{"formula": "Σ5 (310)[001] symmetric tilt coincidence-site-lattice boundary in CsCl-type NiAl with W occupying the Ni site", "case": "substitutional at the most open Ni site, one solute per 0.78 nm²", "xc": "r²SCAN", "remark": "not checked against measurements", "solute segregation energy, referenced to a substitutional site in bulk NiAl (negative values favour segregation) [eV]": -1.46}